First-principles data

DFT (r2SCAN) predicts that aluminum on the carbon site in Si2CN4 (space group Aea2) has a distance from the Al atom to its nearest neighbour, N (charge -3) of 1.72 Å and a displacement of the Al atom from the lattice site (charge -3) of 1.04 Å.